Simulation summary

bixbyite In2O3 [Ia-3], Mo on In's site next to N on O's site, charge +2, C1 symmetry
functional: DFT-r2SCAN
N-Mo bond distance at the defect site: 1.754 Å
net integrated spin magnetization: 0 μ_B